formula & symmetry & method & remark & maximum zone-center phonon frequency (no LO-TO splitting) [cm⁻¹] \\
\hline
CaIrAl$_4$Si$_2$ & P4/mmm & PET-OMAD-S (machine-learned potential) & without LO-TO splitting & 456 \\
HfZr$_2$PtS$_8$ & C2/m & DFT-PBEsol & without LO-TO splitting & 330 \\